DFT results

Calculations on Sc on Hf's site next to W on Hf's site in monoclinic HfO2 (P21/c) (charge -1, spin 1, about C1 symmetry, nucleus: O with 3 Hf at 2.13 to 2.26 Å and 1 W at 2.16 Å, 2.16 Å from the atom with the most spin) with r2SCAN on HSE06 geometries yield a quadrupole coupling eQVzz/h of ¹⁷O of -1.84 MHz and a net spin on the atom (in its Voronoi cell) of 0.056 electrons.

With HSE06, we obtain for a Rh substitutional on Zr in baddeleyite (zirconia) (charge +2, spin 3/2, about C1 symmetry, nucleus: O with 3 Zr at 2.06 to 2.14 Å, 5.25 Å from the atom with the most spin) (remark: a lower, rearranged state exists; the sign means little, as η is near 1) a quadrupole coupling eQVzz/h of ¹⁷O of -0.47 MHz and a field-gradient asymmetry η of 0.94.

Calculations on a La–La defect pair (La_Al–La_Al) in sapphire (alumina) (charge +1, spin 1/2, about C1 symmetry, nucleus: O with 4 Al at 1.84 to 1.99 Å, 2.57 Å from the atom with the most spin) with r2SCAN on HSE06 geometries yield a quadrupole coupling eQVzz/h of ¹⁷O of 2.14 MHz and a net spin on the atom (in its Voronoi cell) of 0.031 electrons.

With r2SCAN on HSE06 geometries, we obtain for Mn on Hf's site in HfZrO4 (Pc) (polar orthorhombic phase, Hf and Zr in alternate (001) planes, charge -1, spin 2, about C1 symmetry, nucleus: O with 2 Zr at 2.07 to 2.17 Å, 1 Hf at 2.15 Å and 1 Mn at 2.44 Å, 2.44 Å from the atom with the most spin) a quadrupole coupling eQVzz/h of ¹⁷O of -1.63 MHz and a net spin on the atom (in its Voronoi cell) of 0.041 electrons.